Simulation summary

We ran DFT-HSE06 on Ni$_5$Fe$_4$Mn (P4/m, #83) (remark: doubtful: it includes the strain energy of another functional's geometry) and found that its enthalpy of formation is -0.17 eV per atom.
We ran TASK on an atomically thin sheet of W$_2$HfO$_8$ (P$\bar{3}$m1, #164) (3 layers) and found that its electron affinity (EA) is 4.72 eV.
We ran HSE12s on the (100) surface of ScCuSe2 (C2/m) (12.5 Å film) (remark: doubtful: it includes the strain energy of another functional's geometry) and found that its E$_{surf}$ is 0.28 J/m2.
We ran r2SCAN+rVV10+SOC on Pb$_2$Ru (P4$_2$/mnm, #136) and found that its near-Fermi-level density of states (DOS, window half-width ≈ 0.4 eV) is 0.459 states/eV per atom.
When the (010) Te surface (P2$_1$2$_1$2$_1$, #19) (4.2 Å film) is calculated with DFT-HSE06, the electron affinity (EA) is 4.23 eV. Measurements on Te (P3121) find an electron affinity of 4.6 eV.
We ran PET-OMat-S (machine-learned potential) on InCuTeS (Cc, #9) and found that its bulk modulus B is 52 GPa.
We ran SG4 on the (11$\bar{2}$0) ordered Mg$_{0.5}$Hg$_{0.25}$Zn$_{0.25}$S surface (P3m1, #156) (9.9 Å film) (remark: doubtful: it includes the strain energy of another functional's geometry) and found that its E$_{surf}$ is 0.39 J/m2.
When germanium-site silicon in TiGeO$_4$ (P2$_1$2$_1$2, #18) (1 in 8) is calculated with DFT-HSE06 (remark: doubtful: the cell isn't fully relaxed), the energy of substitution is -2.76 eV.
We ran DFT-PBEsol on ordered Mg$_{0.5}$Cd$_{0.5}$Te (Cm, #8) and found that its harmonic mean of the directional hole effective masses is 0.281 mₑ, its G$_H$ is 12.73 GPa, its Hill-averaged Young's modulus is 34.41 GPa, its Poisson's ratio (Hill) is 0.352, its isotropic aggregate V$_P$ is 3.404 km s⁻¹ and its v$_t$ (polycrystal) is 1.626 km s⁻¹.
When the (110) AgBaSbSe$_3$ surface (P2$_1$/m, #11) (11.3 Å film) is calculated with optB86b-vdW (remark: doubtful: it includes the strain energy of another functional's geometry), the E$_{surf}$ is 0.56 J/m2.
When germanium-site silicon in GaMnGe (P4/nmm, #129) (1 in 8) is calculated with DFT-r2SCAN (remark: doubtful: the cells may be in different spin or electronic states, so their differences needn't come from the stated change), the energy of substitution is -0.01 eV.
We ran PET-OMAD-S (machine-learned potential) on Sn$_2$Ag$_4$Au$_3$ (C2/m, #12) and found that its G$_H$ is 19.74 GPa, its Hill-averaged Young's modulus is 55.68 GPa, its Poisson's ratio (Hill) is 0.410, its isotropic aggregate V$_P$ is 3.175 km s⁻¹, its v$_t$ (polycrystal) is 1.238 km s⁻¹ and its Θ$_D$ (elastic) is 159.3 K.
We ran DFT-HSE06 on neutral fluorine in an interstitial position in ordered Mg$_{0.5}$Zn$_{0.5}$S$_{0.75}$Te$_{0.25}$ (P3m1, #156) (32-atom cell, from the pure elements) (remark: doubtful: it includes the strain energy of another functional's geometry) and found that its formation energy E$_f$ is -3.52 eV.
We ran DFT-PBEsol on a thin film exposing the (110) face of SnCaO$_3$ (about 12 Å thick (on the ordered crystal's own axes), with Pb for the outermost Ca) and found that its ionisation energy is 5.89 eV.
When a neutral osmium antisite on the hafnium site in OsHfP (P31m, #157) (27-atom cell, from the pure elements) is calculated with MS2 (remark: doubtful: it includes the strain energy of another functional's geometry), the formation energy E$_f$ is 3.35 eV.
When the (001) Bi$_3$Sr$_2$ surface (Pnna, #52) (9.9 Å film) is calculated with DFT-r2SCAN, the near-Fermi-level density of states (DOS, window half-width ≈ 0.2 eV) is 0.434 states/eV per atom.
We ran DFT-PBEsol on a thin film exposing the (110) face of Ag$_2$RuSc$_3$ (about 9 Å thick (on the ordered crystal's own axes)) and found that its near-Fermi-level density of states (DOS, window half-width ≈ 0.2 eV) is 0.887 states/eV per atom.
We ran DFT-r2SCAN on selenium-site bromine (next to 2 Mo and 1 W) in a sheet of ordered W$_{0.5}$Mo$_{0.5}$SSe (1 in 12) (remark: doubtful) and found that its vacuum work function is 4.52 eV.
We ran DFT-PBEsol on neutral interstitial germanium in WGeAs (C2/m, #12) (36-atom cell, from the pure elements) and found that its formation energy E$_f$ is 4.01 eV.
When Zn$_5$Cu$_4$ (I4/mmm, #139) is calculated with AM05, the theoretical electronic band gap is 0.00 eV.
We ran DFT-HSE06 on the (010) Al$_2$ZnY$_8$ surface (C2/m, #12) (7.6 Å film) (remark: doubtful: it includes the strain energy of another functional's geometry) and found that its E$_{surf}$ is 1.09 J/m2.
We ran DFT-HSE06 on scandium-site antimony in ZrScN$_2$ (P4/mmm, #123) (1 in 8) and found that its energy of substitution is 7.86 eV.
When CoMoTiHf (F$\bar{4}$3m, #216) is calculated with DFT-r2SCAN, the enthalpy of formation is -0.15 eV per atom.
We ran DFT-r2SCAN on Zr$_3$Sc$_2$C$_4$ (C2/m, #12) and found that its near-Fermi-level density of states (DOS, window half-width ≈ 0.2 eV) is 0.382 states/eV per atom.
We ran MEAM (force field) on Pt$_5$Co (P$\bar{6}$2m, #189) and found that its elastic tensor component C$_{44}$ is 65.54 GPa, its Poisson's ratio (Hill) is 0.367, its isotropic aggregate V$_P$ is 4.347 km s⁻¹, its v$_t$ (polycrystal) is 1.995 km s⁻¹ and its Θ$_D$ (elastic) is 273.8 K.
We ran r2SCAN+D3(BJ) on an atomically thin sheet of Sn$_2$Ti$_2$TaSe$_{10}$ (C2/m, #12) (2 layers) (remark: doubtful: the cells may differ in a second way, such as a distortion that only some of them made, so their differences needn't come from the stated change) and found that its near-Fermi-level density of states (DOS, window half-width ≈ 0.2 eV) is 0.302 states/eV per atom.
We ran DFT-PBEsol on a neutral Nb-on-Ti antisite in TiNb2Ru4Al (R-3m) (32-atom cell) and found that its near-Fermi-level density of states (DOS, window half-width ≈ 0.4 eV) is 0.643 states/eV per atom.
We ran DFT-PBEsol on a neutral Te-on-Se antisite in Sn4SeTe3 (P2/c) (32-atom cell, from the pure elements) and found that its formation energy E$_f$ is 0.30 eV.
We ran r2SCAN+rVV10 on titanium-site germanium in CdI2-type TiTe$_2$ (5.56% Ge) and found that its a-axis length is 3.810 angstrom, its c is 6.555 angstrom, its average bond length at the dopant site (6 nearest neighbors) is 2.829 angstrom and its ΔV/V (per-atom volumes) is 0.779 %.
We ran HSE06+D3(BJ) on 1T-VS$_2$ and found that its near-Fermi-level density of states (DOS, window half-width ≈ 0.4 eV) is 0.057 states/eV per atom, its spin polarization P close to the Fermi level is 57.45 % and its maximum spin magnetic moment on a single atom is 1.157 μ_B.
We ran DFT-PBEsol on the (001) surface of NpN (Fm-3m) (4.8 Å film) and found that its total magnetic moment per atom is 1.91 μB per atom.
We ran PBEsol+D3(BJ) on ordered AgCl$_{0.5}$Br$_{0.5}$ (Fmm2, #42) and found that its theoretical minimum direct energy gap is 1.213 eV.